Relaxed structures from a DFT study of Pt on Al's site in Al7BN8 (Cm)

They can include metastable forms and reference structures, such as a clean host or a free molecule. Learned potentials proposed many of the starting structures, and made any amorphous part.

A periodic cell (Al41B6N48Pt, charge +1), relaxed in r2SCAN with forces of up to 0.24 eV/Å left:
96
Lattice="9.7657 0 0.0055 4.8829 -9.1373 0.0027 -0.0177 0 -10.5579" pbc="T T T"
Al 4.913 -9.1 -10.538
N 7.982 -9.13 -10.523
Al 9.869 -9.13 -10.538
N 12.919 -6.096 -10.531
N 8.016 -3.017 -10.517
Al 9.903 -3.023 -10.534
Al 7.354 -4.581 -9.805
Al 2.55 -4.576 -9.658
N 10.463 -4.571 -9.701
N 5.592 -7.566 -9.61
N 10.23 -7.538 -9.612
Al 12.222 -7.549 -9.627
N 5.492 -4.512 -9.642
Al 2.449 -1.467 -9.601
N 5.481 -1.517 -9.62
Al 7.359 -1.534 -9.632
N 10.335 -1.475 -9.605
Pt 7.712 -7.337 -9.48
N 8.101 -5.333 -8.311
Al 9.868 -4.742 -7.967
Al 4.996 -4.593 -7.851
Al 4.898 -1.502 -7.858
Al 9.831 -7.661 -7.759
Al 4.988 -7.636 -7.834
N 12.825 -7.508 -7.813
N 3.069 -4.72 -7.79
Al 9.811 -1.584 -7.832
N 2.998 -1.487 -7.766
N 7.87 -1.651 -7.736
N 7.945 -7.996 -7.51
Al 7.366 -6.287 -6.954
N 5.548 -6.11 -6.975
N 10.654 -6.145 -6.996
B 12.25 -6.096 -6.97
N 10.333 -3.168 -7.048
Al 2.444 -3.122 -6.981
N 5.725 -3 -6.98
N 0.791 -0.069 -6.988
N 5.557 -0.042 -6.963
Al 12.268 -9.086 -6.947
B 2.446 -0.128 -6.914
B 7.176 -2.621 -6.765
N 12.756 -6.096 -5.381
N 7.823 -2.972 -5.427
Al 4.875 -6.097 -5.265
N 8.022 -6.075 -5.268
Al 9.903 -6.089 -5.258
N 3.092 -3.053 -5.253
Al 9.748 -3.057 -5.301
N 2.967 -0.068 -5.322
N 12.891 -9.124 -5.227
Al 4.953 -3.038 -5.222
Al 0.117 -0.011 -5.238
Al 4.863 -0.019 -5.247
N 5.501 -7.595 -4.365
Al 7.381 -7.598 -4.376
N 10.375 -7.643 -4.365
N 5.478 -4.582 -4.374
Al 7.346 -4.575 -4.422
Al 2.486 -4.544 -4.357
N 10.374 -4.536 -4.379
Al 12.252 -7.633 -4.349
Al 2.463 -1.582 -4.319
N 10.347 -1.571 -4.348
N 5.49 -1.506 -4.326
Al 7.363 -1.438 -4.298
Al 4.949 -7.611 -2.592
Al 9.84 -7.585 -2.593
N 7.926 -7.477 -2.573
N 7.923 -4.613 -2.626
Al 4.955 -4.529 -2.589
Al 9.84 -4.547 -2.609
Al 4.944 -1.517 -2.553
Al 9.836 -1.493 -2.56
N 12.803 -7.733 -2.512
N 3.045 -4.415 -2.518
N 3.028 -1.63 -2.485
N 7.923 -1.356 -2.484
B 7.347 -6.056 -1.864
N 5.696 -6.069 -1.79
N 10.462 -6.07 -1.77
N 5.535 -9.11 -1.71
Al 7.368 -9.08 -1.703
N 10.589 -9.11 -1.719
B 12.229 -9.102 -1.708
Al 12.294 -6.071 -1.709
B 2.457 -3.013 -1.706
N 5.553 -3.028 -1.706
Al 7.393 -3.019 -1.709
N 10.59 -3.023 -1.734
N 7.914 -5.923 -0.461
N 12.756 -9.093 -0.071
Al 9.786 -5.998 -0.085
N 2.996 -2.998 -0.112
Al 5.056 -6.062 -0.012
Al 4.884 -3.01 0.002

A periodic cell (Al41B6N48Pt, charge +3), relaxed in r2SCAN with forces of up to 0.21 eV/Å left:
96
Lattice="9.7657 0 0.0055 4.8829 -9.1373 0.0027 -0.0177 0 -10.5579" pbc="T T T"
Al 4.865 -3.006 -10.554
N 7.974 -9.115 -10.495
Al 9.874 -9.12 -10.534
N 12.943 -6.085 -10.548
N 8.018 -3.055 -10.523
Al 9.9 -3.041 -10.545
Al 12.316 -7.651 -9.851
Al 7.35 -4.592 -9.78
N 10.448 -4.579 -9.676
Al 7.354 -1.565 -9.663
N 5.556 -7.586 -9.638
N 10.353 -7.538 -9.65
Al 2.535 -4.589 -9.64
N 5.483 -4.511 -9.626
Al 2.446 -1.475 -9.602
N 5.479 -1.509 -9.617
N 10.336 -1.487 -9.618
Pt 7.638 -7.372 -9.41
N 8.065 -5.342 -8.261
N 12.736 -7.865 -8.048
Al 9.814 -4.698 -7.957
Al 4.839 -7.634 -7.877
Al 10.752 -7.537 -7.851
Al 9.795 -1.613 -7.871
Al 4.91 -1.461 -7.86
Al 4.998 -4.562 -7.834
N 7.868 -1.774 -7.75
N 3.066 -4.659 -7.717
N 3.004 -1.468 -7.75
N 7.513 -8.067 -7.593
N 10.427 -9.103 -6.983
N 5.452 -6.13 -6.993
N 10.335 -3.141 -7.034
N 5.703 -2.988 -6.964
Al 7.419 -0.141 -6.953
N 0.76 -0.045 -7.015
Al 7.279 -6.26 -6.929
N 10.733 -5.971 -6.92
Al 2.431 -3.047 -6.938
B 2.453 -0.233 -6.887
B 7.167 -2.689 -6.757
B 12.181 -5.633 -6.714
N 12.75 -5.996 -5.354
N 7.814 -2.993 -5.416
N 2.959 -0.067 -5.36
Al 9.744 -9.12 -5.266
N 8 -6.086 -5.282
Al 9.737 -3.04 -5.29
Al 5.002 -9.123 -5.211
N 12.898 -9.116 -5.247
Al 4.874 -6.06 -5.249
Al 9.864 -6.072 -5.227
N 3.084 -3.027 -5.223
Al 4.947 -3.019 -5.204
N 5.49 -7.569 -4.37
Al 7.369 -7.599 -4.376
N 10.372 -7.622 -4.375
Al 12.242 -7.613 -4.368
N 5.484 -4.563 -4.362
Al 7.346 -4.584 -4.391
N 10.352 -4.518 -4.357
N 10.358 -1.551 -4.364
Al 2.462 -4.473 -4.278
Al 2.471 -1.56 -4.294
N 5.481 -1.472 -4.342
Al 7.352 -1.443 -4.308
Al 4.946 -7.609 -2.592
Al 9.852 -7.594 -2.592
N 7.932 -7.486 -2.578
N 7.921 -4.668 -2.586
Al 9.829 -4.551 -2.584
Al 4.967 -4.526 -2.577
Al 4.95 -1.514 -2.556
Al 9.838 -1.501 -2.576
N 12.803 -7.721 -2.541
N 3.052 -4.397 -2.485
N 3.036 -1.625 -2.464
N 7.925 -1.391 -2.522
N 5.719 -6.077 -1.781
B 7.365 -6.102 -1.848
N 10.454 -6.072 -1.753
N 5.55 -9.115 -1.739
Al 7.376 -9.081 -1.699
N 10.589 -9.117 -1.725
Al 12.294 -6.061 -1.727
B 2.46 -3.008 -1.69
N 5.554 -3.024 -1.701
Al 7.391 -3.042 -1.713
N 10.594 -3.023 -1.732
B 7.358 -0.021 -1.747
N 7.893 -6.032 -0.378
N 7.902 -0.048 -0.211
Al 9.822 -6.028 -0.055
N 2.991 -3.005 -0.083
Al 5.064 -6.042 -0.024
Al 0.056 -0.006 -0.03

A periodic cell (Al41B6N48Pt, charge +3, atomic moments summing to 1.6 μB), relaxed in r2SCAN with forces of up to 0.16 eV/Å left:
96
Lattice="9.7657 0 0.0055 4.8829 -9.1373 0.0027 -0.0177 0 -10.5579" pbc="T T T"
Al 4.867 -3.011 -10.553
N 7.999 -9.11 -10.502
Al 9.91 -9.136 -10.549
N 12.949 -6.088 -10.545
N 8.017 -3.049 -10.523
Al 9.898 -3.04 -10.54
Al 12.323 -7.648 -9.838
Al 7.349 -4.581 -9.771
N 10.468 -4.571 -9.677
Al 7.358 -1.567 -9.651
N 5.617 -7.599 -9.63
N 10.313 -7.539 -9.643
Al 2.549 -4.588 -9.638
N 5.483 -4.517 -9.628
Al 2.43 -1.49 -9.605
N 5.481 -1.515 -9.616
N 10.328 -1.488 -9.614
Pt 7.745 -7.421 -9.451
N 8.089 -5.325 -8.276
N 12.749 -7.865 -8.047
Al 9.827 -4.693 -7.961
Al 4.885 -7.67 -7.871
Al 9.785 -1.614 -7.853
Al 4.898 -1.459 -7.859
Al 10.736 -7.544 -7.838
Al 5.001 -4.574 -7.832
N 2.985 -1.45 -7.766
N 3.071 -4.658 -7.716
N 7.861 -1.783 -7.748
N 7.649 -7.995 -7.569
N 10.436 -9.115 -6.982
N 5.469 -6.141 -6.994
N 10.333 -3.147 -7.03
N 5.692 -2.993 -6.965
N 0.738 -0.088 -6.993
Al 7.423 -0.142 -6.952
Al 7.303 -6.235 -6.94
N 10.734 -5.973 -6.919
Al 2.426 -3.039 -6.945
B 2.37 -0.203 -6.914
B 7.157 -2.69 -6.758
B 12.183 -5.637 -6.714
N 12.749 -5.995 -5.352
N 7.806 -2.99 -5.411
N 2.939 -0.05 -5.378
Al 9.73 -9.117 -5.278
Al 4.876 -6.069 -5.254
N 7.992 -6.073 -5.272
Al 9.731 -3.041 -5.288
N 12.883 -9.116 -5.238
Al 9.857 -6.069 -5.227
N 3.078 -3.022 -5.229
Al 4.941 -3.021 -5.205
Al 0.101 -0.002 -5.222
N 5.479 -7.579 -4.369
Al 7.354 -7.592 -4.382
N 10.359 -7.621 -4.377
Al 12.232 -7.615 -4.369
N 5.476 -4.566 -4.359
Al 7.337 -4.578 -4.388
N 10.347 -4.518 -4.353
N 10.35 -1.557 -4.352
Al 2.458 -4.471 -4.281
Al 2.458 -1.556 -4.306
N 5.467 -1.47 -4.348
Al 7.34 -1.439 -4.308
Al 4.938 -7.615 -2.594
Al 9.848 -7.589 -2.594
N 7.921 -7.483 -2.566
N 7.916 -4.669 -2.571
Al 9.832 -4.553 -2.58
Al 4.96 -4.527 -2.573
Al 4.944 -1.517 -2.564
Al 9.832 -1.505 -2.571
N 12.799 -7.724 -2.542
N 3.047 -4.394 -2.485
N 3.032 -1.625 -2.472
N 7.919 -1.388 -2.521
N 5.707 -6.081 -1.779
B 7.327 -6.102 -1.847
N 10.462 -6.074 -1.756
B 7.357 -0.018 -1.754
N 5.543 -9.118 -1.728
Al 7.364 -9.095 -1.719
N 10.588 -9.119 -1.737
Al 12.298 -6.065 -1.726
B 2.454 -3.016 -1.693
N 5.55 -3.023 -1.701
Al 7.386 -3.032 -1.707
N 10.591 -3.025 -1.727
N 7.932 -5.985 -0.39
N 7.891 -0.044 -0.206
Al 9.832 -6.005 -0.058
N 2.994 -3.002 -0.088
Al 4.935 -9.136 -0.013
Al 5.077 -6.064 -0.01

A periodic cell (Al41B6N48Pt, charge -1), relaxed in r2SCAN with forces of up to 0.34 eV/Å left:
96
Lattice="9.7657 0 0.0055 4.8829 -9.1373 0.0027 -0.0177 0 -10.5579" pbc="T T T"
N 8.035 -9.053 -10.484
Al 9.935 -9.083 -10.512
Al 9.901 -3.055 -10.528
N 8.014 -3.026 -10.527
Al 7.363 -4.593 -9.809
Al 2.522 -4.565 -9.666
N 10.442 -4.593 -9.688
N 5.496 -4.526 -9.653
Al 7.336 -1.555 -9.654
N 5.012 -7.657 -9.628
N 10.597 -7.602 -9.635
Al 12.522 -7.566 -9.648
N 5.469 -1.539 -9.622
N 10.352 -1.498 -9.621
Al 2.471 -1.408 -9.616
Pt 7.793 -7.18 -9.395
N 8.074 -5.213 -8.238
Al 9.859 -4.722 -7.954
Al 9.866 -7.649 -7.89
Al 5.001 -4.599 -7.866
Al 4.896 -1.492 -7.866
Al 4.957 -7.631 -7.84
N 3.075 -4.698 -7.799
Al 9.827 -1.567 -7.848
N 3.002 -1.472 -7.768
N 12.811 -7.466 -7.694
N 7.874 -1.632 -7.747
N 7.982 -7.967 -7.473
Al 7.371 -6.283 -6.953
N 5.547 -6.107 -6.969
N 10.634 -6.134 -6.999
B 12.232 -6.143 -6.973
Al 2.449 -3.109 -6.993
N 10.34 -3.146 -7.041
N 5.722 -2.993 -6.983
N 0.799 -0.055 -6.986
N 5.548 -0.034 -6.977
Al 12.25 -9.066 -6.937
B 2.457 -0.093 -6.912
B 7.176 -2.614 -6.782
N 7.821 -2.97 -5.441
Al 4.865 -6.099 -5.266
N 8.009 -6.073 -5.25
Al 9.89 -6.099 -5.273
N 12.747 -6.087 -5.349
N 3.085 -3.051 -5.255
Al 9.747 -3.057 -5.301
N 2.963 -0.065 -5.308
Al 4.854 -0.003 -5.272
N 12.887 -9.131 -5.217
Al 4.946 -3.038 -5.228
Al 0.115 -0.011 -5.242
N 5.495 -7.597 -4.359
Al 7.376 -7.596 -4.367
N 10.376 -7.644 -4.368
N 5.475 -4.58 -4.374
Al 7.343 -4.573 -4.422
Al 2.476 -4.542 -4.353
N 10.362 -4.541 -4.378
N 10.35 -1.573 -4.353
Al 12.254 -7.633 -4.336
Al 2.466 -1.577 -4.314
N 5.477 -1.503 -4.337
Al 7.351 -1.448 -4.308
Al 4.952 -7.621 -2.575
Al 9.836 -7.596 -2.592
N 7.926 -7.48 -2.571
N 7.918 -4.608 -2.637
Al 9.827 -4.572 -2.593
Al 4.951 -4.547 -2.581
Al 4.933 -1.52 -2.553
Al 9.839 -1.509 -2.567
N 12.808 -7.738 -2.512
N 3.041 -4.407 -2.534
N 3.023 -1.627 -2.482
N 7.924 -1.394 -2.518
N 5.71 -6.08 -1.777
B 7.36 -6.056 -1.836
N 10.45 -6.088 -1.766
N 5.552 -9.132 -1.717
N 10.579 -9.129 -1.744
Al 12.275 -6.067 -1.716
B 2.454 -3.006 -1.698
N 5.547 -3.036 -1.712
Al 7.39 -3.033 -1.713
N 10.584 -3.037 -1.734
B 7.332 -0.01 -1.694
Al 7.391 -9.062 -1.65
N 7.96 -5.887 -0.464
N 7.85 -0.069 -0.173
N 2.988 -2.976 -0.117
Al 5.026 -6.102 0.004
Al 9.832 -6.126 -0.008
N 12.919 -6 -0.032
Al 4.873 -3.024 0
Al 9.74 -0.024 -0.009

A periodic cell (Al41B6N48Pt, charge -1, atomic moments summing to 1.5 μB), relaxed in r2SCAN with forces of up to 0.30 eV/Å left:
96
Lattice="9.7657 0 0.0055 4.8829 -9.1373 0.0027 -0.0177 0 -10.5579" pbc="T T T"
Al 9.914 -9.135 -10.54
N 8.008 -3.027 -10.545
Al 9.881 -3.043 -10.536
Al 2.472 -4.599 -9.654
N 5.477 -4.539 -9.65
Al 7.364 -4.547 -9.674
Al 7.369 -1.553 -9.651
N 5.315 -7.631 -9.64
N 10.405 -7.593 -9.637
Al 12.295 -7.575 -9.645
N 10.354 -4.599 -9.643
N 5.493 -1.552 -9.638
Al 2.483 -1.451 -9.621
N 10.37 -1.494 -9.633
Pt 7.542 -7.313 -9.456
Al 4.946 -4.599 -7.872
Al 9.819 -4.569 -7.866
Al 4.948 -1.531 -7.861
Al 9.832 -1.541 -7.855
Al 9.828 -7.662 -7.846
Al 4.954 -7.625 -7.847
N 12.789 -7.499 -7.779
N 3.022 -4.717 -7.805
N 7.906 -4.421 -7.798
N 7.918 -1.651 -7.812
N 3.038 -1.442 -7.783
N 7.953 -7.893 -7.492
N 5.531 -6.102 -6.996
Al 7.374 -6.12 -7.005
N 10.57 -6.103 -7.022
B 12.208 -6.108 -7.006
Al 2.492 -3.071 -6.985
N 5.694 -3.061 -7.024
B 7.335 -3.057 -7.017
N 10.417 -3.061 -6.998
N 0.808 -0.029 -6.992
N 5.551 -0.036 -6.984
Al 7.383 -0.014 -6.981
B 2.457 -0.047 -6.905
N 12.736 -6.103 -5.399
N 7.856 -3.039 -5.424
Al 4.869 -6.102 -5.286
N 8.005 -6.085 -5.264
Al 9.878 -6.101 -5.268
N 3.122 -3.059 -5.254
Al 4.997 -3.051 -5.27
Al 9.753 -3.055 -5.284
N 2.971 -0.061 -5.32
Al 0.117 -0.017 -5.25
Al 4.867 -0.02 -5.274
N 8.01 -0.011 -5.25
Al 12.252 -7.654 -4.372
N 5.489 -7.598 -4.369
Al 7.373 -7.593 -4.385
N 10.374 -7.649 -4.372
Al 2.489 -4.552 -4.374
N 5.479 -4.596 -4.378
Al 7.359 -4.585 -4.417
N 10.38 -4.552 -4.374
N 5.493 -1.515 -4.354
Al 7.371 -1.502 -4.37
Al 2.479 -1.588 -4.331
N 10.364 -1.568 -4.346
Al 4.951 -7.618 -2.59
Al 9.83 -7.6 -2.597
N 7.92 -7.478 -2.567
N 7.915 -4.632 -2.616
Al 9.83 -4.574 -2.598
Al 4.944 -4.545 -2.598
Al 4.945 -1.531 -2.577
Al 9.832 -1.509 -2.571
N 12.801 -7.741 -2.531
N 3.034 -4.437 -2.533
N 3.028 -1.653 -2.501
N 7.918 -1.388 -2.527
N 10.594 -9.132 -1.753
N 5.688 -6.074 -1.783
B 7.339 -6.019 -1.818
N 5.543 -9.129 -1.725
Al 7.382 -9.09 -1.697
N 10.433 -6.09 -1.745
Al 12.267 -6.088 -1.714
B 2.451 -3.03 -1.71
N 5.538 -3.042 -1.719
Al 7.381 -3.039 -1.714
N 10.583 -3.044 -1.736
B 7.338 0 -1.735
N 7.895 -5.885 -0.401
N 2.975 -3.035 -0.115
N 7.864 -0.006 -0.135
Al 5.023 -6.084 -0.008
Al 9.751 -6.097 -0.025
N 12.898 -6.071 0.005
Al 4.875 -3.041 -0.001
Al 0.003 -0.005 -0.011
N 3.193 -0.037 -0.014

A periodic cell (Al41B6N48Pt, charge -3), relaxed in r2SCAN with forces of up to 0.14 eV/Å left:
96
Lattice="9.7657 0 0.0055 4.8829 -9.1373 0.0027 -0.0177 0 -10.5579" pbc="T T T"
Al 9.725 -6.17 -10.499
Al 5.02 -6.112 -10.525
Al 4.855 -3.057 -10.54
N 7.999 -3.066 -10.508
Al 9.868 -3.079 -10.515
Al 5.041 -0.002 -10.523
N 5.022 -7.689 -9.625
N 10.577 -7.65 -9.643
Al 12.494 -7.604 -9.644
Al 2.466 -4.611 -9.646
Al 7.384 -4.637 -9.602
N 10.359 -4.614 -9.618
N 5.477 -4.545 -9.631
N 5.501 -1.577 -9.622
Al 7.367 -1.577 -9.643
N 10.386 -1.526 -9.632
Al 2.508 -1.442 -9.646
Pt 7.647 -7.125 -9.348
Al 9.805 -7.636 -7.916
Al 4.95 -4.587 -7.858
Al 9.793 -4.57 -7.853
Al 4.944 -1.518 -7.855
Al 9.839 -1.534 -7.856
Al 4.964 -7.61 -7.833
N 3.028 -4.709 -7.796
N 7.928 -1.594 -7.803
N 3.037 -1.457 -7.788
N 12.791 -7.463 -7.695
N 7.9 -4.305 -7.721
N 7.965 -7.901 -7.437
Al 7.39 -6.103 -7.091
Al 12.251 -9.118 -6.965
N 5.53 -6.083 -6.973
N 10.566 -6.098 -7.01
B 12.2 -6.132 -6.992
Al 2.488 -3.075 -6.989
N 10.413 -3.056 -6.983
N 5.683 -3.037 -6.999
B 7.342 -3.029 -6.988
N 0.807 -0.029 -6.982
N 5.541 -0.017 -6.987
B 2.459 -0.032 -6.914
N 12.735 -6.098 -5.358
N 7.85 -3.014 -5.388
Al 4.869 -6.099 -5.274
N 7.989 -6.072 -5.281
Al 9.857 -6.107 -5.273
Al 9.745 -3.061 -5.272
Al 4.984 -3.046 -5.257
N 2.962 -0.078 -5.309
Al 4.856 -0.011 -5.284
N 3.11 -3.069 -5.249
Al 0.109 -0.019 -5.246
N 8 -0.01 -5.227
N 5.488 -7.602 -4.365
Al 7.375 -7.591 -4.402
N 10.367 -7.648 -4.364
Al 2.476 -4.557 -4.358
N 5.473 -4.59 -4.361
Al 7.355 -4.583 -4.42
N 10.367 -4.561 -4.356
Al 12.247 -7.65 -4.348
Al 2.473 -1.596 -4.325
N 10.358 -1.572 -4.34
N 5.478 -1.508 -4.343
Al 7.357 -1.499 -4.347
Al 4.958 -7.636 -2.578
Al 9.827 -7.619 -2.578
N 7.919 -7.505 -2.582
Al 4.938 -4.567 -2.577
N 7.905 -4.649 -2.625
Al 9.814 -4.609 -2.57
Al 4.933 -1.546 -2.559
Al 9.833 -1.534 -2.561
N 12.813 -7.748 -2.524
N 3.028 -4.452 -2.53
N 3.02 -1.683 -2.512
N 7.918 -1.433 -2.524
N 5.689 -6.096 -1.766
B 7.341 -6.042 -1.794
N 5.715 -0.021 -1.758
Al 7.404 -9.112 -1.666
N 10.424 -6.117 -1.715
Al 12.255 -6.104 -1.698
N 5.536 -3.061 -1.706
Al 7.384 -3.079 -1.681
N 10.573 -3.069 -1.723
B 2.452 -3.049 -1.698
B 7.335 -0.053 -1.705
N 0.672 -0.015 -1.73
N 7.919 -5.859 -0.429
N 7.868 -0.09 -0.191
N 2.974 -3.058 -0.116
N 12.904 -6.035 -0.013
N 3.232 -0.073 -0.03
Al 9.761 -0.053 -0.011

A periodic cell (Al41B6N48Pt, charge -2, atomic moments summing to 0.8 μB), relaxed in r2SCAN with forces of up to 0.31 eV/Å left:
96
Lattice="9.7657 0 0.0055 4.8829 -9.1373 0.0027 -0.0177 0 -10.5579" pbc="T T T"
Al 4.899 -9.131 -10.548
Al 5.02 -6.078 -10.543
N 12.886 -6.076 -10.541
Al 4.858 -3.032 -10.543
N 8.001 -3.043 -10.513
Al 9.871 -3.049 -10.518
Al 4.997 -0.002 -10.532
N 5.337 -7.618 -9.621
N 10.415 -7.601 -9.631
Al 12.299 -7.58 -9.635
Al 2.474 -4.604 -9.645
Al 7.366 -4.608 -9.617
N 10.357 -4.6 -9.626
N 5.466 -4.524 -9.633
Al 7.377 -1.553 -9.636
N 5.506 -1.548 -9.622
N 10.375 -1.499 -9.623
Al 2.496 -1.444 -9.638
Pt 7.554 -7.161 -9.37
Al 4.947 -4.581 -7.857
Al 9.805 -4.554 -7.851
Al 4.948 -1.517 -7.852
Al 9.809 -7.651 -7.845
Al 4.97 -7.604 -7.836
N 12.795 -7.486 -7.765
N 3.02 -4.71 -7.793
N 7.925 -1.617 -7.794
Al 9.837 -1.528 -7.846
N 3.039 -1.447 -7.782
N 7.906 -4.338 -7.746
N 7.956 -7.899 -7.452
Al 7.375 -6.106 -7.08
Al 12.266 -9.131 -6.965
N 5.522 -6.08 -6.975
N 10.57 -6.093 -7.014
B 12.207 -6.1 -6.998
Al 2.492 -3.066 -6.979
N 5.691 -3.038 -7.004
B 7.346 -3.028 -6.997
N 10.419 -3.047 -6.982
N 0.808 -0.02 -6.981
N 5.552 -0.021 -6.972
B 2.463 -0.044 -6.903
N 12.736 -6.095 -5.384
N 7.856 -3.013 -5.396
Al 4.872 -6.09 -5.274
N 7.995 -6.069 -5.286
Al 9.863 -6.092 -5.266
Al 4.996 -3.037 -5.257
Al 9.75 -3.045 -5.271
N 2.973 -0.065 -5.307
Al 4.867 -0.011 -5.264
N 12.891 -9.135 -5.229
N 3.121 -3.059 -5.247
Al 0.117 -0.008 -5.24
N 5.49 -7.589 -4.361
Al 7.377 -7.58 -4.398
N 10.371 -7.636 -4.362
Al 12.25 -7.642 -4.357
N 5.479 -4.583 -4.364
Al 7.359 -4.576 -4.422
Al 2.487 -4.549 -4.364
N 10.378 -4.547 -4.364
Al 2.477 -1.588 -4.324
N 10.362 -1.559 -4.333
N 5.492 -1.503 -4.336
Al 7.371 -1.489 -4.346
Al 4.96 -7.617 -2.579
Al 9.828 -7.6 -2.582
N 7.92 -7.483 -2.575
N 7.914 -4.627 -2.622
Al 9.825 -4.577 -2.586
Al 4.943 -4.542 -2.584
Al 4.94 -1.526 -2.557
Al 9.835 -1.509 -2.555
N 12.808 -7.739 -2.52
N 3.033 -4.443 -2.526
N 3.024 -1.67 -2.511
N 7.922 -1.391 -2.507
N 5.687 -6.071 -1.773
B 7.343 -6.021 -1.815
N 5.549 -9.128 -1.718
Al 7.396 -9.103 -1.678
N 10.605 -9.129 -1.739
N 10.436 -6.09 -1.731
Al 12.27 -6.09 -1.699
B 2.454 -3.034 -1.699
N 5.539 -3.04 -1.706
Al 7.384 -3.049 -1.685
N 10.579 -3.048 -1.723
B 7.345 -0.001 -1.714
N 7.903 -5.856 -0.423
N 2.975 -3.055 -0.109
N 7.887 -0.005 -0.123
Al 9.738 -6.101 -0.006
N 3.204 -0.083 -0.037

A periodic cell (Al41B6N48Pt, atomic moments summing to 0.8 μB), relaxed in r2SCAN with forces of up to 0.31 eV/Å left:
96
Lattice="9.7657 0 0.0055 4.8829 -9.1373 0.0027 -0.0177 0 -10.5579" pbc="T T T"
Al 4.887 -9.12 -10.547
N 8.011 -9.091 -10.502
Al 9.893 -9.101 -10.52
N 12.917 -6.065 -10.549
N 8.019 -3.013 -10.52
Al 9.907 -3.035 -10.532
Al 7.362 -4.579 -9.808
Al 2.541 -4.573 -9.663
N 10.456 -4.58 -9.697
N 5.387 -7.609 -9.625
N 10.416 -7.566 -9.623
Al 12.304 -7.553 -9.635
N 5.496 -4.516 -9.647
N 5.481 -1.524 -9.621
Al 7.354 -1.536 -9.64
N 10.347 -1.486 -9.611
Al 2.464 -1.433 -9.609
Pt 7.688 -7.249 -9.432
N 8.092 -5.272 -8.274
Al 9.869 -4.732 -7.962
Al 5.002 -4.596 -7.858
Al 4.901 -1.496 -7.862
Al 9.843 -7.657 -7.824
Al 4.977 -7.633 -7.845
N 12.826 -7.493 -7.776
N 3.073 -4.712 -7.793
Al 9.824 -1.574 -7.838
N 3.004 -1.479 -7.765
N 7.876 -1.643 -7.739
N 7.962 -7.98 -7.495
Al 7.371 -6.285 -6.951
N 5.55 -6.109 -6.972
N 10.649 -6.141 -6.999
B 12.246 -6.113 -6.977
N 10.339 -3.157 -7.044
Al 2.45 -3.114 -6.985
N 5.727 -2.995 -6.981
N 0.797 -0.06 -6.985
N 5.555 -0.036 -6.968
Al 12.263 -9.075 -6.945
B 2.454 -0.109 -6.911
B 7.18 -2.617 -6.772
N 12.754 -6.093 -5.373
N 7.825 -2.969 -5.43
Al 4.874 -6.097 -5.266
N 8.02 -6.072 -5.258
Al 9.901 -6.094 -5.266
N 3.092 -3.051 -5.252
Al 9.751 -3.055 -5.3
N 2.969 -0.065 -5.314
Al 4.862 -0.009 -5.257
N 12.892 -9.124 -5.224
Al 4.953 -3.036 -5.224
Al 0.119 -0.009 -5.239
N 5.501 -7.593 -4.36
Al 7.382 -7.595 -4.369
N 10.379 -7.642 -4.364
N 5.479 -4.579 -4.373
Al 7.348 -4.572 -4.42
Al 2.484 -4.544 -4.356
N 10.372 -4.538 -4.379
Al 12.255 -7.631 -4.343
Al 2.467 -1.578 -4.314
N 10.35 -1.57 -4.349
N 5.488 -1.503 -4.33
Al 7.362 -1.439 -4.3
Al 4.956 -7.613 -2.581
Al 9.841 -7.588 -2.59
N 7.929 -7.475 -2.569
N 7.925 -4.605 -2.63
Al 9.838 -4.556 -2.6
Al 4.957 -4.534 -2.584
Al 4.943 -1.513 -2.551
Al 9.842 -1.497 -2.561
N 12.808 -7.733 -2.509
N 3.047 -4.414 -2.523
N 3.03 -1.627 -2.483
N 7.926 -1.364 -2.494
N 5.704 -6.069 -1.784
B 7.356 -6.052 -1.849
N 10.458 -6.075 -1.766
N 5.546 -9.118 -1.713
Al 7.382 -9.069 -1.67
N 10.591 -9.115 -1.726
B 12.228 -9.112 -1.698
Al 12.287 -6.069 -1.706
B 2.46 -3.008 -1.702
N 5.554 -3.028 -1.708
Al 7.396 -3.02 -1.709
N 10.592 -3.027 -1.735
N 7.934 -5.904 -0.459
N 12.76 -9.126 -0.1
N 2.996 -2.99 -0.113
Al 5.046 -6.082 -0.004
Al 9.803 -6.06 -0.047
Al 4.883 -3.013 0.003
